Computed values

HSE06 run on C substituting for Si close to the interface between SiO₂ and 4H-SiC(1-100), 1.1 Å into the 4H-SiC from interface 1, at a site bonded to 3 C + 1 O (remark: one site in one model; one charge is only metastable; this method missed its lab check) finished: fixed-geometry -2 → -1 level above the valence-band edge of 4H-SiC = 2.44 eV, E_rel (q: -2 → -1, after the vertical transition) = 0.90 eV, ΔQ (-1/-2) = 1.4 amu^½ Å